At the r²SCAN level, an added W atom in V2AlC (P63/mmc) (having taken the site of one Al, which it pushed off) shows a magnetic moment of W of 0 μB, a relaxation volume of 17.6 Å³, a shortest W-Al distance of 2.57 Å and a shortest W-V distance of 2.72 Å.